Computed values

DFT (PBEsol) predicts that Y3ScGe4 [Cm] has a longitudinal sound velocity v_l (polycrystalline) of 5.357 km/s, a transverse acoustic velocity v_T in polycrystalline form of 3.188 km/s and an elastic-constant Debye temperature T_D of 379.5 K. PBEsol+DMFT gives RhAu [P4/mmm] a largest persistent d-electron local moment in the paramagnet of 0.335 μ_B, a largest instantaneous d-electron local moment of 1.286 μ_B and a m*/m_band of 1.384. rVV10 gives Ir3PtSi4 [P4/mmm] a N(E) within ~0.2 eV of E_F of 0.547 states/eV per atom. r²SCAN+SOC gives GaAl2BSb4 [Pm] a hole conductivity effective mass (directional harmonic mean) of 0.118 m_e. DFT (r2SCAN) predicts that Ca2SiO4 [P21/m] has a formation energy of -3.29 eV atom⁻¹. Experiment gives Ca2SiO4 (β, P21/c) a formation enthalpy of -551.5 kcal/mol (298 K). WC gives TiPtNiZn [I-4m2] (-2.25% uniaxial strain along [100], other dimensions held) (remark: doubtful: the average over energy may be far from the value at the Fermi level itself, and can even change the other way) a N(E) within ~0.2 eV of E_F of 0.641 states/eV per atom. PET-MAD-S 1.6 (machine-learned potential) predicts that Ru3LiSi2 [P4/mmm] has a softest optical mode frequency at q = 0 (negative if unstable) of 66.33 cm-1. BEEF-vdW gives TiNiAgAl [F-43m] (at 8 GPa) a theoretical energy band gap of 0.00 eV. DFT (PBEsol) gives half-Heusler ZrCoAs ((001) plane strained biaxially by +2.4%) a softest optical mode frequency at q = 0 (negative if unstable) of 198.3 cm-1, a lattice thermal conductivity at 300 K, averaged over x, y and z of 17.79 W/(m K), a κ_lat ⊥ c at 300 K of 16.88 W/(m K), a lattice contribution to the c-axis thermal conductivity at 300 K of 19.60 W/(m K) and a direction-averaged lattice contribution to the thermal conductivity at 300 K with every element isotopically pure of 18.33 W/(m K). TASK gives Rb2TiCl4Br2 [I4/mmm] a theoretical energy band gap of 2.51 eV. MACE-MPA-0 (machine-learned potential) predicts that CaAl2Se4 [Cccm] has a mean atomic volume of 26.1 Å3/atom. HSE12s+SOC gives V3Mo5 [P4/mmm] (under 16 GPa pressure) (remark: doubtful: the average over energy may be far from the value at the Fermi level itself, and can even change the other way) a N(E) within ~0.2 eV of E_F of 0.444 states/eV per atom. DFT (PBEsol) predicts that ordered Sc0.8In0.2N [I4/m] has an elastic modulus C13 of 120.4 GPa, an elastic modulus C33 of 377.6 GPa, an elastic modulus C44 of 153.9 GPa, a Poisson's ratio (Voigt–Reuss–Hill average) of 0.219, a longitudinal sound velocity v_l (polycrystalline) of 8.640 km/s and a transverse acoustic velocity v_T in polycrystalline form of 5.182 km/s. PET-OMAD-S (machine-learned potential) gives SrPd2GaP [I4mm] a Voigt–Reuss–Hill shear modulus of 34.92 GPa, a VRH-averaged elastic modulus E of 92.25 GPa, an elastic modulus C11 of 136.5 GPa, an elastic modulus C12 of 40.71 GPa, an elastic modulus C13 of 74.79 GPa and an elastic modulus C33 of 123.2 GPa. PET-OMAD-S (machine-learned potential) gives beta-TiCu3 (uniaxial ε_[010] = -3%, ε_⊥ = 0) (remark: without LO-TO splitting) a maximum zone-center phonon frequency (no LO-TO splitting) of 284 cm-1. DFT (PBEsol) gives Mg4SiGeO8 [F-43m] an ε_∞ (isotropic average) of 3.211, a lattice thermal conductivity at 300 K, averaged over x, y and z of 22.95 W/(m K), a direction-averaged lattice contribution to the thermal conductivity at 300 K with every element isotopically pure of 23.67 W/(m K), a static refractive index n(0) averaged over directions of 1.792 and a refractive index difference n_e − n_o of 0.000.